formula & method & result \\
\hline
hexagonal CaP(10$\bar{1}$0) on cubic CaS(100) & r2SCAN+rVV10 with HSE06 band edges & VBM of CaP relative to CaS 2.12 eV; CBM of CaP relative to CaS -0.247 eV \\
I4/mmm Bi2O2Te(103) on Fd-3m Ge(110), fit 2 & r2SCAN+rVV10 with HSE06 band edges & VBM of Bi$_2$O$_2$Te relative to Ge -0.595 eV; CBM of Bi$_2$O$_2$Te relative to Ge -1.06 eV \\
cubic Li$_2$S(111) on trigonal HfS$_2$(0001), fit 2 & r2SCAN+rVV10 with HSE06 band edges & VBM of Li$_2$S relative to HfS$_2$ 0.960 eV; CBM of Li$_2$S relative to HfS$_2$ 3.44 eV \\
tetragonal BaO$_2$(110) on wurtz-stannite AgCd$_2$GaS$_4$(110) & r2SCAN+rVV10 with HSE06 band edges & VBM of BaO$_2$ relative to AgCd$_2$GaS$_4$ 0.00469 eV; CBM of BaO$_2$ relative to AgCd$_2$GaS$_4$ 1.64 eV \\
trigonal SnS$_2$(0001) on orthorhombic Ca$_2$SnO$_4$(010) & r2SCAN+rVV10 with HSE06 band edges & VBM of SnS$_2$ relative to Ca$_2$SnO$_4$ -0.287 eV; CBM of SnS$_2$ relative to Ca$_2$SnO$_4$ -2.48 eV \\
cubic Si(100) on trigonal SrSb$_2$O$_6$(10$\bar{1}$2) & r2SCAN+rVV10 with HSE06 band edges & VBM of Si relative to SrSb$_2$O$_6$ 4.46 eV; CBM of Si relative to SrSb$_2$O$_6$ 0.719 eV \\
R-3m Ba2PCl(10-14) on Fd-3m Si(111) & r2SCAN+rVV10 with HSE06 band edges & VBM of Ba$_2$PCl relative to Si -0.463 eV; CBM of Ba$_2$PCl relative to Si 0.237 eV \\
hexagonal CuScO$_2$(11$\bar{2}$2) on cubic GaAs(110), fit 2 & r2SCAN+rVV10 with HSE06 band edges & VBM of CuScO$_2$ relative to GaAs -1.07 eV; CBM of CuScO$_2$ relative to GaAs 1.28 eV \\
orthorhombic BaI$_2$(100) on hexagonal MgTe(11$\bar{2}$0) & r2SCAN+rVV10 with HSE06 band edges & VBM of BaI$_2$ relative to MgTe -0.771 eV; CBM of BaI$_2$ relative to MgTe 0.0131 eV \\
half-Heusler YNiSb(110) on cubic Rb$_2$S(110) & r2SCAN+rVV10 with HSE06 band edges & VBM of YNiSb relative to Rb$_2$S 2.75 eV; CBM of YNiSb relative to Rb$_2$S 0.187 eV \\
orthorhombic AgCu$_2$PS$_4$(010) on tetragonal CuGaS$_2$(101) & r2SCAN+rVV10 with HSE06 band edges & VBM of AgCu$_2$PS$_4$ relative to CuGaS$_2$ -0.231 eV; CBM of AgCu$_2$PS$_4$ relative to CuGaS$_2$ 0.0790 eV \\
Pnma CaSnO3(001) on Fd-3m Si(100), fit 4 & r2SCAN+rVV10 with HSE06 band edges & VBM of CaSnO$_3$ relative to Si -3.39 eV; CBM of CaSnO$_3$ relative to Si -0.295 eV \\